Formula & Space group & Theory & Result \\
\hline
Ba$_{2}$Zn$_{4}$InSn$_{3}$ & P$\bar{4}$m2, tetragonal & r²SCAN & electric field gradient V$_{zz}$ at Ba 4.12 ×10²¹ V/m²; asymmetry parameter of the electric field gradient at Ba 0.39; absolute value of the nuclear quadrupole coupling constant of barium 23.5 MHz; max. NQR freq. (Ba) 12.0 MHz; electric field gradient V$_{zz}$ at In -15.0 ×10²¹ V/m²; asymmetry parameter of the electric field gradient at In 0.00 \\
LaVB$_{4}$ & P6/mmm, hexagonal & r²SCAN & electric field gradient V$_{zz}$ at La -27.6 ×10²¹ V/m²; asymmetry parameter of the electric field gradient at La 0.00; absolute value of the nuclear quadrupole coupling constant of lanthanum 138 MHz; max. NQR freq. (La) 29.5 MHz; electric field gradient V$_{zz}$ at V -0.71 ×10²¹ V/m²; asymmetry parameter of the electric field gradient at V 0.00 \\
Y$_{6}$InAl$_{5}$ & Immm, orthorhombic & r²SCAN & electric field gradient V$_{zz}$ at In 0.25 ×10²¹ V/m²; asymmetry parameter of the electric field gradient at In 0.54; absolute value of the nuclear quadrupole coupling constant of indium 4.72 MHz; max. NQR freq. (In) 0.768 MHz \\
Sr$_{2}$Ca$_{3}$Au$_{2}$ & C2/m, monoclinic & r²SCAN & electric field gradient V$_{zz}$ at Sr 3.35 ×10²¹ V/m²; asymmetry parameter of the electric field gradient at Sr 0.95; absolute value of the nuclear quadrupole coupling constant of strontium 24.7 MHz; max. NQR freq. (Sr) 3.80 MHz \\
K2BiInO4 & P2/m & r²SCAN & electric field gradient V$_{zz}$ at Bi 7.04 ×10²¹ V/m²; asymmetry parameter of the electric field gradient at Bi 0.60; absolute value of the nuclear quadrupole coupling constant of bismuth 71.8 MHz; max. NQR freq. (Bi) 11.6 MHz; electric field gradient V$_{zz}$ at In 6.66 ×10²¹ V/m²; asymmetry parameter of the electric field gradient at In 0.09 \\
Cs2KPtO2 & Pnnm & r2SCAN+rVV10 & electric field gradient V$_{zz}$ at Cs -13.4 ×10²¹ V/m²; asymmetry parameter of the electric field gradient at Cs 0.20; absolute value of the nuclear quadrupole coupling constant of cesium 1.11 MHz; max. NQR freq. (Cs) 0.237 MHz; electric field gradient V$_{zz}$ at K 6.35 ×10²¹ V/m²; asymmetry parameter of the electric field gradient at K 0.41 \\
LaYAl$_{4}$ & F$\bar{4}$3m, cubic & r²SCAN & electric field gradient V$_{zz}$ at La 0.00 ×10²¹ V/m²; electric field gradient V$_{zz}$ at Y 0.00 ×10²¹ V/m²; electric field gradient V$_{zz}$ at Al 1.34 ×10²¹ V/m²; asymmetry parameter of the electric field gradient at Al 0.00; absolute value of the nuclear quadrupole coupling constant of aluminum 4.74 MHz; max. NQR freq. (Al) 1.42 MHz \\
CuInSe2 & P3m1 & r2SCAN+rVV10 & electric field gradient V$_{zz}$ at Cu 6.65 ×10²¹ V/m²; asymmetry parameter of the electric field gradient at Cu 0.00; absolute value of the nuclear quadrupole coupling constant of copper 35.4 MHz; max. NQR freq. (Cu) 17.7 MHz; electric field gradient V$_{zz}$ at In -10.9 ×10²¹ V/m²; asymmetry parameter of the electric field gradient at In 0.00 \\
Sr$_{3}$ZnO & Pm$\bar{3}$m, cubic & r2SCAN+rVV10 & electric field gradient V$_{zz}$ at Sr -8.63 ×10²¹ V/m²; asymmetry parameter of the electric field gradient at Sr 0.03; absolute value of the nuclear quadrupole coupling constant of strontium 63.6 MHz; max. NQR freq. (Sr) 10.6 MHz; electric field gradient V$_{zz}$ at Zn 0.68 ×10²¹ V/m²; asymmetry parameter of the electric field gradient at Zn 0.00 \\
Nb$_{6}$RhPd & I4/mmm, tetragonal & r²SCAN & electric field gradient V$_{zz}$ at Rh -7.67 ×10²¹ V/m²; asymmetry parameter of the electric field gradient at Rh 0.00; electric field gradient V$_{zz}$ at Pd -8.36 ×10²¹ V/m²; asymmetry parameter of the electric field gradient at Pd 0.00; absolute value of the nuclear quadrupole coupling constant of palladium 133 MHz; max. NQR freq. (Pd) 40.0 MHz \\
BaScS$_{2}$F & P4/mmm, tetragonal & r²SCAN & electric field gradient V$_{zz}$ at F 5.43 ×10²¹ V/m²; asymmetry parameter of the electric field gradient at F 0.00 \\
GaSnBr$_{3}$ & R3c, rhombohedral & r2SCAN+rVV10 & electric field gradient V$_{zz}$ at Br 19.3 ×10²¹ V/m²; asymmetry parameter of the electric field gradient at Br 0.39; absolute value of the nuclear quadrupole coupling constant of bromine 144 MHz; max. NQR freq. (Br) 73.8 MHz \\
RbTl$_{2}$ZnCl$_{5}$ & I4/mcm, tetragonal & r2SCAN+rVV10 & electric field gradient V$_{zz}$ at Rb -0.111 ×10²¹ V/m²; asymmetry parameter of the electric field gradient at Rb 0.00; absolute value of the nuclear quadrupole coupling constant of rubidium 0.357 MHz; max. NQR freq. (Rb) 0.179 MHz; electric field gradient V$_{zz}$ at Tl -9.74 ×10²¹ V/m²; asymmetry parameter of the electric field gradient at Tl 0.29 \\
AgZn$_{2}$BO$_{4}$ & I$\bar{4}$2m, tetragonal & r²SCAN & electric field gradient V$_{zz}$ at B -0.112 ×10²¹ V/m²; asymmetry parameter of the electric field gradient at B 0.00; absolute value of the nuclear quadrupole coupling constant of boron 0.110 MHz; max. NQR freq. (B) 0.055 MHz; electric field gradient V$_{zz}$ at O -5.72 ×10²¹ V/m²; asymmetry parameter of the electric field gradient at O 0.89 \\
Ca2Ag3 & R-3m & r²SCAN & electric field gradient V$_{zz}$ at Ca 0.71 ×10²¹ V/m²; asymmetry parameter of the electric field gradient at Ca 0.00; absolute value of the nuclear quadrupole coupling constant of calcium 0.699 MHz; max. NQR freq. (Ca) 0.150 MHz \\
Li2YInS4 & P2/m & r²SCAN & electric field gradient V$_{zz}$ at Y 1.67 ×10²¹ V/m²; asymmetry parameter of the electric field gradient at Y 0.06; electric field gradient V$_{zz}$ at In 1.97 ×10²¹ V/m²; asymmetry parameter of the electric field gradient at In 0.79; absolute value of the nuclear quadrupole coupling constant of indium 36.7 MHz; max. NQR freq. (In) 5.80 MHz \\